Calculated properties

LiBiSn3Te5 [R3m] by r2SCAN+rVV10 → volume 31.2 Å³/atom